Simulation summary

compound, symmetry, system, functional, remark, highest Γ-point phonon frequency [cm^-1]
La3AuS6, "P-1, #2", -, HSE06 hybrid DFT, without LO-TO splitting, 348
Ti2Te, "P63/mmc, #194", -, HSE06 hybrid DFT, without LO-TO splitting, 337
La2W4SiGe3C2, "I4mm, #107", -, DFT (PBEsol), without LO-TO splitting, 741
CdHgZn2Se4, "P3m1, #156", under 2 GPa, r2SCAN meta-GGA, without LO-TO splitting, 236